{"formula": "reduced-density amorphous InGaZnO4 (ρ = 5.53 g cm⁻³)", "case": "O atom (bonded to 1 Ga and 2 Zn; 3.20 Å from the defect) at an O vacancy holding two H (charge +2; as one H on metal and a hydroxyl; the missing O was bonded to 1 Ga and 2 Zn; nearest metals Ga at 2.1 Å, Zn at 2.2 Å, Zn at 2.5 Å, Zn at 3.3 Å and Ga at 3.9 Å)", "xc": "r2SCAN", "remark": "not checked against measurements; a learned potential made the glass; without the cell's charged background, about 0.2 eV higher per unit of positive charge; with the core hole its sign may differ", "initial-state contribution to the O 1s binding energy shift from the average over O atoms in the defect-free film [eV]": -0.32, "initial-state contribution to the O 1s binding energy shift, referenced to the same atom with no defect present [eV]": 0.14}
{"formula": "amorphous In-Ga-Zn oxide (In:Ga:Zn = 2:1:1)", "case": "O atom (bonded to 3 In; 3.00 Å from the defect) at an O vacancy (charge +2; the missing O was bonded to 2 In, 1 Ga and 1 Zn; nearest metals In at 2.1 Å, Zn at 2.4 Å, Ga at 2.4 Å, In at 2.7 Å and In at 3.5 Å)", "xc": "r2SCAN", "remark": "not checked against measurements; a learned potential made the glass; the structure isn't a minimum in HSE06; without the cell's charged background, about 0.2 eV higher per unit of positive charge; with the core hole its sign may differ", "initial-state contribution to the O 1s binding energy shift from the average over O atoms in the defect-free film [eV]": -0.33, "initial-state contribution to the O 1s binding energy shift, referenced to the same atom with no defect present [eV]": 0.10}